Computed values

- wurtzite GaN (space group P63mc), Ca on Ga's site next to Mn on Ga's site, charge +1, spin 1, about Cs symmetry, nucleus: Ga with 4 N at 1.92 to 2.03 Å, 3.2 Å from the atom with the most spin, mean of 2 alike: PBEsol on HSE06 geometries CQ(⁶⁹Ga) 24.4 MHz, N↑ − N↓ in the atom's Voronoi cell 0.010 electrons